First-principles data

[DD-PBE0] interstitial oxygen in amorphous indium gallium zinc oxide (In:Ga:Zn = 1:1:2), peroxo site, q = 0 geometry: d(O–Ga) = 1.96 Å, d(O–Zn) = 2.06 Å, d(O′–Ga) = 1.88 Å, d(O′–Zn) = 1.93 Å, EF = EC, vs. ½O2 (remark: a learned potential made the glass; not checked against measurements, and a related check on crystals missed; a single hole may be bound too weakly; one site in one model): formation energy in charge state -1 = -0.47 eV
[ωB97X-D3(BJ)] gaseous MoO2(OEt), name: ethoxodioxomolybdenum: Hirshfeld charge q(Mo) = 0.88 e, Hirshfeld charge on each terminal O atom bonded to the central Mo = -0.38 e, net charge on the OC2H5 ligand from Hirshfeld population analysis = -0.12 e, integrated spin density on the Mo atom (Hirshfeld partitioning) = 0.94, Hirshfeld spin density on each terminal O of the central Mo atom = 0.02, Hirshfeld spin on the OEt group = 0.01
[CCSD(T)//ωB97X-D3(BJ)] gaseous ZrBr4, name: zirconium tetrabromide (remark: not checked against measurements): adiabatic ionization potential = 10.45 eV, electron affinity (vertical) = 1.28 eV, EA_ad = 1.78 eV, anion VDE = 2.14 eV
[scalar-relativistic r2SCAN] isolated neutral C–Sb diatomic system, lowest electronic state found, relative to the separated-atom limit (remark: not checked against measurements): interaction energy at a separation of 1.1 Å = 34.41 eV, interaction energy at a separation of 1.2 Å = 20.31 eV, interaction energy at a separation of 1.3 Å = 10.82 eV, interaction energy at a separation of 1.4 Å = 4.605 eV, interaction energy at a separation of 1.5 Å = 0.702 eV, interaction energy at a separation of 1.6 Å = -1.609 eV